triclinic ordered Sn<sub>0.0625</sub>Ge<sub>0.3125</sub>Si<sub>0.625</sub> [P1, No. 1] was studied in PET-OMAD-S (machine-learned potential), where its E<sub>f</sub> equals 0.04 eV per atom.
orthorhombic PbSnCs<sub>2</sub>I<sub>6</sub> [Pmn2<sub>1</sub>, No. 31] was studied in DFT (PBE), where its E<sub>f</sub> equals -1.14 eV per atom.
monoclinic Ag<sub>3</sub>LiSe<sub>2</sub> [C2/m, No. 12] was studied in r2SCAN+rVV10 (remark: doubtful: it includes the strain energy of another functional's geometry), where its E<sub>f</sub> equals -0.37 eV per atom.
triclinic ordered Si<sub>0.5</sub>Ge<sub>1.5</sub>N<sub>2</sub>O [P1, No. 1] was studied in SevenNet-0 (machine-learned potential), where its E<sub>f</sub> equals -0.87 eV per atom.
Cs3RbO4 [C2] was studied in RPBE, where its E<sub>f</sub> equals -1.07 eV per atom.
Within PET-OMat-S (machine-learned potential), tetragonal CuAg [P4/nmm, No. 129] is found to have an E<sub>f</sub> of 0.06 eV per atom.
Within r2SCAN meta-GGA, monoclinic ordered Hf<sub>0.5</sub>Zr<sub>0.5</sub>TaSe<sub>4</sub> [P2/m, No. 10] (remark: doubtful: it includes the strain energy of another functional's geometry) is found to have an E<sub>f</sub> of -1.21 eV per atom.
Within PET-MAD-S 1.6 (machine-learned potential), monoclinic ordered Al<sub>0.6</sub>In<sub>0.4</sub>As<sub>0.6</sub>Sb<sub>0.4</sub> [Cm, No. 8] is found to have an E<sub>f</sub> of -0.38 eV per atom.
A sheet of HfSnS2Se2 [Pm] (1 layer) was studied in r2SCAN meta-GGA (remark: doubtful: it includes the strain energy of another functional's geometry), where its E<sub>f</sub> equals -1.00 eV per atom.
CoNi2Si6 [P-3m1] was studied in DFT (PBE), where its E<sub>f</sub> equals -0.42 eV per atom.
Within optB86b-vdW, YVO4 [I41/amd] (remark: doubtful: it includes the strain energy of another functional's geometry) is found to have an E<sub>f</sub> of -3.26 eV per atom.
η2-AlCu [C2/m] was studied in PET-OMAD-S (machine-learned potential), where its E<sub>f</sub> equals -0.22 eV per atom. As measured, AlCu (C2/m) has a formation enthalpy of -0.212 eV/atom (298 K).
Within PET-OMAD-S (machine-learned potential), wurtzite MgSe [P63mc] is found to have an E<sub>f</sub> of -1.22 eV per atom. In the lab, MgSe (phase not stated) shows a formation enthalpy of -272.9 kJ/mol, or -1.414 eV/atom.
Within rev-vdW-DF2, orthorhombic VMnO<sub>4</sub> [Cmmm, No. 65] (remark: doubtful: it includes the strain energy of another functional's geometry) is found to have an E<sub>f</sub> of -2.24 eV per atom.
monoclinic ordered Ga<sub>0.8</sub>Al<sub>0.2</sub>P<sub>0.4</sub>As<sub>0.6</sub> [Cm, No. 8] was studied in DFT (PBEsol), where its E<sub>f</sub> equals -0.37 eV per atom.
In2ScGaO6 [R3] was studied in DFT (PBEsol), where its E<sub>f</sub> equals -2.17 eV per atom.
Within r2SCAN meta-GGA, tetragonal ordered Ni<sub>2</sub>Zn<sub>0.5</sub>Cd<sub>0.5</sub>O<sub>4</sub> [I-4, No. 82] (remark: doubtful: it includes the strain energy of another functional's geometry) is found to have an E<sub>f</sub> of -1.19 eV per atom.
Within MACE-MPA-0 (machine-learned potential), orthorhombic ordered AlP<sub>0.75</sub>As<sub>0.25</sub> [Amm2, No. 38] is found to have an E<sub>f</sub> of -0.59 eV per atom.
Within DFT-LDA, rhombohedral ZnCu<sub>3</sub> [R-3m, No. 166] is found to have an E<sub>f</sub> of -0.03 eV per atom. Measurements on ZnCu3 (phase not stated) find a formation enthalpy of -30.1 kJ/mol (298 K).
rhombohedral GeSb<sub>2</sub>Se<sub>2</sub>Te<sub>2</sub> [R3m, No. 160] was studied in PET-OMat-S (machine-learned potential) (remark: doubtful: it includes the strain energy of another functional's geometry), where its E<sub>f</sub> equals -0.15 eV per atom.
rhombohedral ordered Sn<sub>0.5</sub>Ge<sub>0.5</sub>Se<sub>0.5</sub>Te<sub>0.5</sub> [R3m, No. 160] was studied in PET-OMAD-S (machine-learned potential), where its E<sub>f</sub> equals -0.26 eV per atom.
monoclinic MoTaS<sub>4</sub> [Pm, No. 6] was studied in DFT-LDA (remark: doubtful: it includes the strain energy of another functional's geometry), where its E<sub>f</sub> equals -1.16 eV per atom.
Within r2SCAN meta-GGA, monoclinic Cd<sub>3</sub>Te<sub>2</sub>Se [Cm, No. 8] is found to have an E<sub>f</sub> of -0.62 eV per atom.
Within r2SCAN meta-GGA, rhombohedral FeCdO<sub>2</sub> [R-3m, No. 166] (remark: doubtful: it includes the strain energy of another functional's geometry) is found to have an E<sub>f</sub> of -1.18 eV per atom.